DFT results

Crystal	Space group	System	Theory	Remark	Result
Nb4CoAs	No. 124	-	r²SCAN	-	N(E) within ~0.4 eV of E_F 0.742 states/eV per atom
Ga2Al3N4P	No. 160	As_N (site 3 of 4), 1 in 12	r²SCAN	-	N(E) within ~0.4 eV of E_F 0.051 states/eV per atom
Hf6CN	No. 163	-	HSE06	-	N(E) within ~0.4 eV of E_F 0.515 states/eV per atom; G_VRH 80.54 GPa; Hill-averaged Young's modulus 206.0 GPa; C11 255.8 GPa; C12 113.7 GPa; C13 89.38 GPa
Hf2Ta4C5	No. 12	N_C (next to 6 Hf), 1 in 15	r²SCAN+rVV10	-	N(E) within ~0.4 eV of E_F 0.281 states/eV per atom
Mg2In3MnS8	No. 166	-	HSE06	-	N(E) within ~0.4 eV of E_F 0.130 states/eV per atom; spin polarization near E_F 99.87 %; highest spin moment of any atom 4.213 μB
Y2RhSi3	No. 194	-	OFR2	-	N(E) within ~0.4 eV of E_F 0.316 states/eV per atom
Sr3TiAl2O9	No. 164	neutral v_O (next to 2 Al), 45-atom cell	PBEsol	-	N(E) within ~0.4 eV of E_F 0.445 states/eV per atom
Ga4N2AsSb	No. 115	P_Sb, 1 in 4	HSE06	doubtful	N(E) within ~0.4 eV of E_F 0.085 states/eV per atom
TiTaNb3	No. 2	neutral v_Ti, 30-atom cell	BEEF-vdW	-	N(E) within ~0.4 eV of E_F 1.430 states/eV per atom
ordered Ge0.75Si0.25C	No. 6	-	HSE06	-	N(E) within ~0.4 eV of E_F 0.167 states/eV per atom
NbWSSe3	No. 31	-	r²SCAN	-	N(E) within ~0.4 eV of E_F 0.390 states/eV per atom
CsRbCd2Sb2	No. 99	-	r²SCAN	-	N(E) within ~0.4 eV of E_F 0.110 states/eV per atom
BaSr2Zn	P4mm	neutral Sr vacancy (12-fold site), 32-atom cell	HISS	-	N(E) within ~0.4 eV of E_F 0.929 states/eV per atom
Ti3Cu2O	No. 213	neutral v_Ti, 24-atom cell	LDA	-	N(E) within ~0.4 eV of E_F 0.938 states/eV per atom
Nb2W3Mo2	No. 166	-	r²SCAN-L	-	N(E) within ~0.4 eV of E_F 0.472 states/eV per atom
Sn5Ge2Si5	No. 156	Al_Si (site 5 of 5), 1 in 15	r²SCAN	-	N(E) within ~0.4 eV of E_F 0.088 states/eV per atom
Rh3PtGa2	No. 10	-	SCAN	-	N(E) within ~0.4 eV of E_F 0.647 states/eV per atom
NbSn3S8	P3m1	I substituting for S (site 3 of 8), 1 in 24	r²SCAN+SOC	-	N(E) within ~0.4 eV of E_F 0.284 states/eV per atom
ScIrCoIn	F-43m	neutral In-on-Sc antisite, 32-atom cell	HSE06	-	N(E) within ~0.4 eV of E_F 0.277 states/eV per atom
TiAu3Zn2	No. 123	Li_Zn, 1 in 8	r²SCAN	-	N(E) within ~0.4 eV of E_F 0.432 states/eV per atom; spin polarization near E_F 16.16 %; net spin magnetization integrated over the cell 4.207 μB; highest spin moment of any atom 0.912 μB
InGeGaTe3	No. 156	neutral v_Te (next to 3 Ga and 3 Ge), 24-atom cell	r²SCAN	-	N(E) within ~0.4 eV of E_F 0.357 states/eV per atom
RuIr2NiAl4	No. 99	Ag_Ir (14-fold site), 1 in 8	PBEsol	-	N(E) within ~0.4 eV of E_F 0.320 states/eV per atom
VCl2I	No. 38	Pb_V, 1 in 8	r²SCAN+rVV10	doubtful: the average over energy may be far from the value at the Fermi level itself, and can even change the other way	N(E) within ~0.4 eV of E_F 0.378 states/eV per atom
YNpSb2	No. 123	-	LDA	-	N(E) within ~0.4 eV of E_F 2.032 states/eV per atom; spin polarization near E_F 90.04 %; highest spin moment of any atom 3.716 μB